Computed values

normal spinel MgAl2O4, interstitial argon atom (Ar(i)) by DD-RSH-CAM (remark: the guest may have taken a host atom's site; this charge state isn't settled) -> shortest Ar–O bond length, q = +4 2.34 Å, shortest Ar–Mg bond length, q = +3 2.48 Å